{"compound": "cyclo[C(CH2CH3)(O)CCCCH] adsorbed on Ru(10-15)", "method": "rev-vdW-DF2", "net Bader charge on the adsorbate [e]": -1.57, "work function change on adsorption (one adsorbate per 1.35 nm²) [eV]": -0.25, "highest harmonic wavenumber of the adsorbate [cm-1]": 3040}